Computed values

At the r2SCAN level, self-trapped holes (a peroxide at charge +2) in amorphous InGaZnO4 of low density (4.75 g/cm³) (charge +2, as a peroxide ion, with O bonded to Zn at 1.94 Å, In at 2.20 Å, and O bonded to In at 2.08 Å, In at 2.25 Å) (remark: a learned potential made the glass; the holes would rather be in the valence band) shows a O-O bond length of 1.484 Å, a highest harmonic wavenumber of the defect's atoms, with the host held of 869 cm-1 and a mean Bader charge of that O of -0.69 e.
According to r2SCAN, interstitial oxygen in amorphous indium gallium oxide (In:Ga = 2:1) (charge 0, as a peroxide ion, with O bonded to Ga at 1.98 Å, In at 2.30 Å, In at 2.32 Å, and O bonded to Ga at 2.13 Å, In at 2.13 Å) (remark: a learned potential made the glass) has a O-O bond length of 1.469 Å, a highest harmonic wavenumber of the defect's atoms, with the host held of 886 cm-1 and a mean Bader charge of that O of -0.71 e.